TiS2 in R3m, sheet, 5 layers by HSE06+D3(BJ) (remark: doubtful: this k-mesh is coarse for a metal) -> electron affinity 5.73 eV
CsKS in P4/nmm, (100) surface, 10.1 Å film by r2SCAN+D3(BJ) -> electron affinity 0.77 eV
Rb4OBr2 in I4/mmm, (001) surface, 8.5 Å film by LAK -> electron affinity 1.32 eV
(11-20)-oriented rhombohedral ordered In0.2Ga0.8P surface in R3m, no. 160, 5.9-Å-thick slab by DFT-r2SCAN -> electron affinity 4.90 eV
CoCl3, neutral Co vacancy in a sheet, 32-atom cell by HISS (remark: doubtful) -> electron affinity 7.45 eV
(001)-oriented tetragonal SrSeO4 surface in I4_1/a, no. 88, 6.1-Å-thick slab by DFT-PBEsol -> electron affinity 3.41 eV
(11-20)-oriented trigonal HgAs2 surface in P-3m1, no. 164, 9.2-Å-thick slab by vdW-DF3-opt2 -> electron affinity 4.27 eV
(11-20)-oriented trigonal ordered AlP0.25As0.75 surface in P3m1, no. 156, 4.0-Å-thick slab by DFT-HSE06 -> electron affinity 3.47 eV
(100)-oriented monoclinic TiRuO3 surface in P2_1/m, no. 11, 10.4-Å-thick slab by DFT-PBEsol -> electron affinity 5.32 eV
(001)-oriented monoclinic Cu2HfS2Se surface in C2/m, no. 12, 13.3-Å-thick slab by DFT-r2SCAN -> electron affinity 3.81 eV
(10-10)-oriented hexagonal MgCuP surface in P-62m, no. 189, 10.9-Å-thick slab by DFT-HSE06 (remark: doubtful) -> electron affinity 2.78 eV
Li2HgSiSe4 in I-42m, (100) surface, 11.4 Å film by HSE12 -> electron affinity 3.43 eV
HPbOI, free-standing 2D crystal by vdW-DF-cx -> electron affinity 3.18 eV
(100)-oriented monoclinic Ba2CoB2O6 surface in C2/m, no. 12, 12.5-Å-thick slab by DFT-PBEsol (remark: not the ground state) -> electron affinity 2.68 eV
(100)-oriented orthorhombic ordered Cd0.2Hg0.8Se0.6Te0.4 surface in Imm2, no. 44, 4.5-Å-thick slab by DFT-HSE06 -> electron affinity 3.85 eV
Ti2TeSe6 in C2/m, sheet, 3 layers by rVV10 -> electron affinity 5.38 eV
(100)-oriented tetragonal ordered In0.6Ga0.4Sb surface in I-4m2, no. 119, 6.7-Å-thick slab by DFT (LDA) -> electron affinity 4.67 eV
(11-20)-oriented trigonal BeZn2Se2Te surface in P3m1, no. 156, 6.0-Å-thick slab by DFT-HSE06 -> electron affinity 3.49 eV
monoclinic CrPS4 in C2/m, no. 12, free-standing 2D crystal, 1-layer slab by r2SCAN+rVV10 -> electron affinity 4.70 eV
(10-11)-oriented trigonal SrOs2O6 surface in P-31m, no. 162, 10.2-Å-thick slab by HISS+SOC -> electron affinity 4.71 eV
Cs2PbCl2At2 in I4/mmm, (100) surface, 5.7 Å film by DFT-HSE06 -> electron affinity 2.14 eV
MgZn2S2Se in Imm2, (100) surface, 11.7 Å film by DFT-r2SCAN -> electron affinity 3.32 eV
(11-20)-oriented rhombohedral ordered InP0.75Sb0.25 surface in R3m, no. 160, 8.5-Å-thick slab by DFT-PBEsol -> electron affinity 3.95 eV
(010)-oriented monoclinic Y4N2S2Se surface in C2/m, no. 12, 7.6-Å-thick slab by DFT-HSE06 -> electron affinity 2.46 eV